Computed values

According to r²SCAN on HSE06 geometries, the Y-Ti pair (Y_Hf–Ti_Hf) in monoclinic HfO2 (charge 0, spin 1/2, about C1 symmetry, nucleus: O with 3 Hf at 2.04 to 2.15 Å, 2.69 Å from the atom with the most spin) (remark: a lower, rearranged state exists) has a nuclear quadrupole coupling constant of ¹⁷O of -0.43 MHz and a N↑ − N↓ in the atom's Voronoi cell of 0.043 electrons. At the r²SCAN on HSE06 geometries level, the H-La pair (H_i–La_Hf) in Hf1 O4 Si1 (space group I41/amd) (charge -1, spin 1/2, about C1 symmetry, nucleus: O with 1 Si at 1.61 Å, 1 Hf at 2.11 Å and 1 La at 2.34 Å, 2.0 Å from the atom with the most spin) (remark: this charge is never the stable one) shows a nuclear quadrupole coupling constant of ¹⁷O of -3.01 MHz and a N↑ − N↓ in the atom's Voronoi cell of 0.070 electrons. According to HSE06 hybrid DFT, Rh on Ga's site in β-Ga2O3 (space group C2/m) (charge +1, spin 1/2, on the Ga site with 6 O at a mean 2.00 Å, about Cs symmetry, nucleus: O with 3 Ga at 1.90 to 2.13 Å and 1 Rh at 1.98 Å, 1.98 Å from the atom with the most spin) (remark: the sign means little, as η is near 1) has a nuclear quadrupole coupling constant of ¹⁷O of 3.60 MHz and an asymmetry parameter η of 0.91. According to DD-PBE0 on HSE06 geometries, a Rh-for-Al substitution (Rh_Al) in alpha-Al2O3 (charge -2, spin 1, about C3 symmetry, nucleus: O with 4 Al at 1.80 to 2.08 Å, 4.25 Å from the atom with the most spin, mean of 3 alike) (remark: the sign means little, as η is near 1) has a nuclear quadrupole coupling constant of ¹⁷O of -2.25 MHz. According to r²SCAN on HSE06 geometries, the N-Ga pair (N_O–Ga_Hf) in Hf1 O4 Zr1 (space group Pc) (polar orthorhombic phase, Hf and Zr in alternate (001) planes, charge -1, spin 1/2, on the O site with 2 Hf and 1 Zr at a mean 2.11 Å, about C1 symmetry, nucleus: O with 2 Zr at 2.05 to 2.15 Å and 1 Hf at 2.13 Å, 2.86 Å from the atom with the most spin) (remark: this charge is never the stable one) has a nuclear quadrupole coupling constant of ¹⁷O of 1.71 MHz and a N↑ − N↓ in the atom's Voronoi cell of 0.021 electrons. At the r²SCAN on HSE06 geometries level, F on O's site next to Ti on Zr's site in monoclinic ZrO2 (space group P21/c) (charge -1, spin 1, on the O site with 3 Zr at a mean 2.09 Å, about C1 symmetry, nucleus: O with 3 Zr at 2.12 to 2.18 Å and 1 Ti at 2.27 Å, 2.27 Å from the atom with the most spin) (remark: the sign means little, as η is near 1) shows a nuclear quadrupole coupling constant of ¹⁷O of 0.39 MHz.